Calculated properties

We ran PBE on TiWO<sub>5</sub> in Amm2 (uniaxial strain ε = +3% along [001]) and found that its computed band gap is 0.0 eV.
We ran LDA on GeSe2 in I-42d (+4.5% uniaxial strain along [001]) (remark: doubtful: it relaxed to a cell whose proportions differ from the given one's by over 8%) and found that its computed band gap is 0.9 eV. Measurements on unstrained GeSe2 (amorphous) find an optical gap of 2.2 eV (optical absorption).